r2SCAN+rVV10 gives Nb3InBi (I4/mmm) a maximum local magnetic moment of 0.17 μ_B, a spontaneous magnetization of 0.00 T, a magnitude of the spin polarisation of the Fermi-level density of states of 0.00 % and an energy of the lowest non-ferromagnetic order relative to the ferromagnetic state of -5 meV per magnetic atom.
r2SCAN+rVV10 predicts that IrO₂(NO₂)(NO₃) (P312) (remark: the magnetic order is undecided) has a maximum local magnetic moment of 0.21 μ_B, a spontaneous magnetization of 0.05 T, a magnitude of the spin polarisation of the Fermi-level density of states of 0.00 % and an energy of the lowest non-ferromagnetic order relative to the ferromagnetic state of 0.0 meV per magnetic atom.
r2SCAN gives TiFeAl (I4mm) a maximum local magnetic moment of 1.84 μ_B, a spontaneous magnetization of 0.00 T, a magnitude of the spin polarisation of the Fermi-level density of states of 0.00 % and an energy of the lowest non-ferromagnetic order relative to the ferromagnetic state of -35 meV per magnetic atom.
r2SCAN predicts that YV₄S₈ (P6₃/mmc) (remark: the magnetic order is undecided) has a maximum local magnetic moment of 0.99 μ_B and a spontaneous magnetization of 0.00 T.
r2SCAN+rVV10 predicts that FeSc₂RuTe₆ (Pm) has a maximum local magnetic moment of 3.04 μ_B, a spontaneous magnetization of 0.00 T, a magnitude of the spin polarisation of the Fermi-level density of states of 0.00 % and an energy of the lowest non-ferromagnetic order relative to the ferromagnetic state of -29 meV per magnetic atom.
r2SCAN+U+rVV10 predicts that WSeF2 (C2/c) has a maximum local magnetic moment of 1.40 μ_B, a spontaneous magnetization of 0.00 T and an energy of the lowest non-ferromagnetic order relative to the ferromagnetic state of -66 meV per magnetic atom.
r2SCAN predicts that LaFeAlGe₂ (P3m1) has a maximum local magnetic moment of 3.07 μ_B, a spontaneous magnetization of 0.00 T, a magnitude of the spin polarisation of the Fermi-level density of states of 0.00 % and an energy of the lowest non-ferromagnetic order relative to the ferromagnetic state of -118 meV per magnetic atom.
r2SCAN predicts that TiMn (Pm-3m) (remark: the magnetic order is undecided) has a maximum local magnetic moment of 2.51 μ_B, a spontaneous magnetization of 0.39 T, a magnitude of the spin polarisation of the Fermi-level density of states of 76 % and an energy of the lowest non-ferromagnetic order relative to the ferromagnetic state of 1 meV per magnetic atom.
r2SCAN gives TiCoH₃ (Cmcm) a maximum local magnetic moment of 1.00 μ_B, a spontaneous magnetization of 0.00 T, a magnitude of the spin polarisation of the Fermi-level density of states of 0.00 % and an energy of the lowest non-ferromagnetic order relative to the ferromagnetic state of -28 meV per magnetic atom.
r2SCAN gives MgCr3S4 (C2/c) a maximum local magnetic moment of 3.36 μ_B, a spontaneous magnetization of 0.00 T and an energy of the lowest non-ferromagnetic order relative to the ferromagnetic state of -66.1 meV per magnetic atom.
r2SCAN+U predicts that CoRuO₂(BO₃) (P2₁/c) has a maximum local magnetic moment of 2.62 μ_B and a spontaneous magnetization of 0.15 T.
r2SCAN predicts that TaWMn₃Si (P6₃mc) has a maximum local magnetic moment of 1.94 μ_B, a spontaneous magnetization of 0.00 T, a magnitude of the spin polarisation of the Fermi-level density of states of 0.00 % and an energy of the lowest non-ferromagnetic order relative to the ferromagnetic state of -28 meV per magnetic atom.
r2SCAN+U predicts that YTi₁₅O₂₄ (P1) has a maximum local magnetic moment of 0.73 μ_B, a spontaneous magnetization of 0.39 T and an energy of the lowest non-ferromagnetic order relative to the ferromagnetic state of 1 meV per magnetic atom.
r2SCAN gives SrCu₂RhN₃ (Pmm2) a maximum local magnetic moment of 0.06 μ_B, a spontaneous magnetization of 0.01 T and a magnitude of the spin polarisation of the Fermi-level density of states of 5 %.
r2SCAN gives SrNiC (C2/m) a maximum local magnetic moment of 0.37 μ_B, a spontaneous magnetization of 0.00 T, a magnitude of the spin polarisation of the Fermi-level density of states of 0.00 % and an energy of the lowest non-ferromagnetic order relative to the ferromagnetic state of -5 meV per magnetic atom.
r2SCAN predicts that Sr₂NbMoO₆ (P4/mcc) has a maximum local magnetic moment of 1.21 μ_B, a spontaneous magnetization of 0.00 T and an energy of the lowest non-ferromagnetic order relative to the ferromagnetic state of -286 meV per magnetic atom.
r2SCAN predicts that Cu₄O (Pmmm) (remark: the magnetic order is undecided) has a maximum local magnetic moment of 0.61 μ_B, a spontaneous magnetization of 0.02 T, a magnitude of the spin polarisation of the Fermi-level density of states of 8 % and an energy of the lowest non-ferromagnetic order relative to the ferromagnetic state of -29 meV per magnetic atom.
r2SCAN+rVV10 predicts that Cr₂SnTe₅ (P2₁/m) has a maximum local magnetic moment of 3.28 μ_B, a spontaneous magnetization of 0.00 T, a magnitude of the spin polarisation of the Fermi-level density of states of 0.00 % and an energy of the lowest non-ferromagnetic order relative to the ferromagnetic state of -4 meV per magnetic atom.
r2SCAN+rVV10 gives Mn₂VTe₅ (P1) a maximum local magnetic moment of 3.89 μ_B, a spontaneous magnetization of 0.52 T, a magnitude of the spin polarisation of the Fermi-level density of states of 85 % and an energy of the lowest non-ferromagnetic order relative to the ferromagnetic state of 44 meV per magnetic atom.
r2SCAN+U gives Li₃Fe₂O₅ (Cm) a maximum local magnetic moment of 3.86 μ_B, a spontaneous magnetization of 0.00 T and an energy of the lowest non-ferromagnetic order relative to the ferromagnetic state of -107 meV per magnetic atom.
r2SCAN+U gives NaMn2FeO4 (Pmn21) a maximum local magnetic moment of 3.99 μ_B, a spontaneous magnetization of 0.55 T and an energy of the lowest non-ferromagnetic order relative to the ferromagnetic state of -197 meV per magnetic atom.
r2SCAN predicts that Hf₂Ni₅N (P2₁/m) (remark: the magnetic order is undecided) has a maximum local magnetic moment of 0.79 μ_B, a spontaneous magnetization of 0.00 T, a magnitude of the spin polarisation of the Fermi-level density of states of 0.00 % and an energy of the lowest non-ferromagnetic order relative to the ferromagnetic state of -1 meV per magnetic atom.
r2SCAN predicts that Ti₂RuO (C2/m) has a maximum local magnetic moment of 0.32 μ_B, a spontaneous magnetization of 0.00 T, a magnitude of the spin polarisation of the Fermi-level density of states of 0.00 % and an energy of the lowest non-ferromagnetic order relative to the ferromagnetic state of -6 meV per magnetic atom.
r2SCAN+U predicts that LaMnHfO₅ (C2) (remark: the magnetic order is undecided) has a maximum local magnetic moment of 3.53 μ_B, a spontaneous magnetization of 0.48 T, a magnitude of the spin polarisation of the Fermi-level density of states of 100 % and an energy of the lowest non-ferromagnetic order relative to the ferromagnetic state of 0.0 meV per magnetic atom.